monoclinic Na2Cu(NO3)4 (P21/c, no. 14) was studied in r2SCAN, where its upper limit of the phonon spectrum equals 1559 cm^-1, its highest LO phonon frequency at Γ equals 1558 cm^-1, its centroid of the phonon DOS equals 528 cm^-1, its Debye temperature from the first moment of the phonon density of states equals 1013 K, its maximum phonon gap width Δω_max equals 341 cm^-1 and its zero-point vibrational energy equals 98.2 meV atom⁻¹.